| Crystal | Case | Theory | Remark | Result |
|---|---|---|---|---|
| wurtzite ZnO co-doped with Li (8.33% of cation sites) and B (8.33% of cation sites) | zero pressure, one Zn40Li4B4O48 SQS | r2SCAN+rVV10 | not checked against measurements | static permittivity perpendicular to c (at fixed strain) 9.55; static permittivity along c (at fixed strain) 9.60 |
| the gas-phase oxidative addition Rh(EtCp) + NH3 → RhH(EtCp)(NH2) | - | ωB97X-D3(BJ) | - | Hirshfeld charge on the Rh in the first reactant 0.23 e; N-H distance (reacting bond in the second reactant) 1.01 Å; N-H Mayer bond order (reacting bond in the second reactant) 1.00; Hirshfeld charge on the N in the second reactant -0.33 e |
| CO2 adsorbed on hydroxylated monoclinic HfO2(-111), with 2.3 terminal OH and 2.3 bridging OH per nm² | coverage 0.76 per nm², intact | r2SCAN+rVV10 | not checked against measurements; at best metastable, as a reacted form is lower in r2SCAN+rVV10 | adsorption energy (negative if bound) -1.07 eV |
| NH2/NH-terminated β-Si3N4(0001) (6.0 NH2 nm⁻², 6.0 NH nm⁻²) | band of the symmetric N-H stretch of weakly hydrogen-bonded NH2 bonded to Si (one mode per cell) at the reacting site before the step N-H* + SiH2I2 → N-SiH2I* + HI, 1.5 nm² per periodic cell | r2SCAN+rVV10 | such values missed their lab check in r2SCAN+rVV10 | harmonic wavenumber 3499 cm-1; harmonic wavenumber with D in place of H 2529 cm-1 |
| OH-terminated amorphous SiO2 (4.1 OH nm⁻²) | reaction O-H* + Mo(C6H6)2 → O-Mo(C6H6)(C6H6·H)* at a full inhibitor layer of (dimethylamino)trimethylsilane (bound by SiMe3(NMe2) + H* → SiC3H9* + C2H7N; 2.8 per nm²), less one molecule per cell,, in-plane cell area 1.45 nm² | rev-vdW-DF2//r2SCAN+rVV10 | not checked against measurements; one patch of a glass that a learned potential made; the slab has a lower form | activation barrier (from the adsorbed state) 2.21 eV |
| reaction [CeCl(H2O)7]²⁺ ⇌ [CeCl(OH)(H2O)6]⁺ + H⁺ in aqueous solution | - | r2SCAN-D4/SMD//B3LYP-D4 with no outer waters and a literature proton hydration energy | the same calculation in ωB97M-V/SMD missed its lab check; the method's mean absolute error on like measurements is 4.0 log units; Ce's f orbital was held fixed, which can move it by several kJ/mol | pKa at 25 °C 7.7 |
| gas-phase reaction Sc(OtBu)3 + NH3 → Sc(NH2)(OtBu)2 + tBuOH | - | transition-state theory on r2SCAN-D4//PBE0-D3(BJ) | not checked against measurements; the saddle lies below the separated products; the reactants first form a complex; the barrier from the reactants' complex may be much higher | log10 of the rate per molecule in s⁻¹ under 100 Pa of the co-reactant (200 °C) -0.5; log10 of the rate per molecule in s⁻¹ under 100 Pa of the co-reactant (300 °C) 1.0; log10 of the rate per molecule in s⁻¹ under 100 Pa of the co-reactant (400 °C) 2.1 |
| initially bare RuAl(110), after adsorbing 1.0 S per nm² | 1.00 nm² cell | r2SCAN+rVV10 | r2SCAN+rVV10's magnetism here may be an artefact | mean Bader charge (added S bonded to 1 Al and 2 Ru) -0.79 e; mean S-Ru bond length (added S bonded to 1 Al and 2 Ru) 2.261 Å; mean S-Al bond length (added S bonded to 1 Al and 2 Ru) 2.401 Å |